Ag1 Au2 Pd5 (Cmmm) was studied in rVV10 (remark: doubtful: it includes the strain energy of another functional's geometry), where its mixing energy relative to Pd₅Ag₃ and Pd₅Au₃ in the Cmmm structure equals -10.22 meV/atom.
Within r2SCAN+SOC, Ag16 Bi1 Ca4 Sb3 (P4̄3m) is found to have a DOS near E_F (about ±0.4 eV) of 0.340 states/eV per atom.
Within HSE06, Pb5 Se7 Sn2 (C2/m) is found to have a calculated largest energy gap near the Fermi level of 0.321 eV and a calculated E_gap (HOMO-LUMO) of 0.321 eV.
Within r2SCAN, the (110) surface of Zr3Pd5 (P4/mmm) (4.9 Å film) is found to have a mean NN distance of 2.652 Å, a slab thickness between the outermost nuclei of 2.388 Å and a smallest interatomic separation of 2.622 Å.
Within rev-vdW-DF2, Pt substituting for Ga in Nb2GaC MAX phase (P63/mmc) (1 in 8) (remark: doubtful: it includes the strain energy of another functional's geometry) is found to have an energy of substitution of 0.0 eV.
Al1 N2 Y1 (Pna2₁) was studied in HSE06, where its calculated smallest direct gap equals 3.614 eV.
A bromine substitutional on silicon in hexagonal WSi₂ (P6₂22) (1 out of 18) was studied in r2SCAN+rVV10 (remark: doubtful: it includes the strain energy of another functional's geometry), where its energy of substitution equals 5.7 eV.
Within r2SCAN-L, a gold substitutional on copper in a sheet of Cr1 Cu2 S4 (1 out of 8) is found to have a conduction band minimum below the vacuum level of 5.1 eV.
RhPoBr (C2/m) was studied in r2SCAN+rVV10, where its directionally averaged hole effective mass (harmonic mean) equals 0.782 mₑ.
La1 Rh1 Sc1 Si2(100) surface (I4̄m2) (6.2 Å thin film) was studied in HSE06 (remark: doubtful: it includes the strain energy of another functional's geometry), where its E_surf equals 1.7 J/m².
Al12 Nb1 Ti3 (Im3̄m) was studied in OFR2, where its DOS near E_F (about ±0.4 eV) equals 0.564 states/eV per atom and its mixing energy relative to TiAl₃ and NbAl₃ in the Pm3̄m structure equals 0.657 meV/atom.
A vanadium substitutional on titanium in C3 Ti1 Zr2 (I4/mmm) (1 out of 5) was studied in HSE03, where its DOS near E_F (about ±0.4 eV) equals 0.145 states/eV per atom.